Computed values

[HSE06] SrAl4O7 (C2/c, no. 15), Au_{Al} (site 1 of 2), substituted fraction x = 1/8: substitution energy = 9.70 eV
[r²SCAN] AgAl4 (I4/mmm, no. 139), Li_{Ag}, substituted fraction x = 1/5: substitution energy = -0.56 eV
[r²SCAN] CaYO2Cl (C2/m), Br substituting for Cl, 1 in 6: substitution energy = 0.39 eV
[HSE06] Zn2SnSiP4 (I-4, no. 82), Se_{P}, substituted fraction x = 1/16 (remark: doubtful: it includes the strain energy of another functional's geometry): substitution energy = 0.80 eV
[PBEsol] SrCa11 (P4/mmm, no. 123), Ba_{Ca} (site 3 of 5), substituted fraction x = 1/22: substitution energy = 0.15 eV
[r²SCAN] Sc3InS6 (R3), Sb substituting for S (site 2 of 2), 1 in 24: substitution energy = 3.37 eV
[PBEsol] CuBS2 (I-42d), Rh substituting for Cu, 1 in 8: substitution energy = 1.44 eV
[HSE06] NbW2Ge2Si4 (Fmm2, no. 42), Mn_{Nb}, substituted fraction x = 1/4: substitution energy = 2.98 eV
[r²SCAN+rVV10] CsLiHgTe2 (I-4m2, no. 119), Na_{Li}, substituted fraction x = 1/5: substitution energy = 0.22 eV
[r²SCAN+rVV10] La2Ni3P4 (P-4m2), Mn substituting for Ni (site 3 of 3), 1 in 12: substitution energy = 0.78 eV
[PBEsol] CuPN2 (I-42d, no. 122), Nb_{Cu}, substituted fraction x = 1/10: substitution energy = 3.11 eV
[HSE06] Ba3Sr4O7 (Immm), Ca substituting for Sr (site 2 of 2), 1 in 8: substitution energy = -0.02 eV